Computed values

At the WC level, Al incorporated on the Cd sublattice (Al_Cd) (site 1 of 2) in rhombohedral CdSbO3 in No. 146 (1 out of 8) shows a theoretical largest E_g near the Fermi energy of 1.040 eV and a theoretical HOMO-LUMO energy gap ΔE_HL of 0.000 eV.